| formula | space group | functional | formation enthalpy [eV atom⁻¹] |
|---|---|---|---|
| TaMo2 | I4/mmm | GGA-PBE | -0.18 |